{"formula": "monoclinic HfO2", "sg": "P21/c, no. 14", "case": "Zr–Lu defect pair (Zr_Hf–Lu_Hf), charge +1, spin 1, about C1 symmetry, nucleus: O with 1 Zr at 2.07 Å, 1 Hf at 2.10 Å, 1 O at 2.34 Å and 1 Lu at 2.43 Å, 2.95 Å from the atom with the most spin", "xc": "hybrid DFT (HSE06)", "net p spin on the atom (in its PAW sphere) [electrons]": 0.411}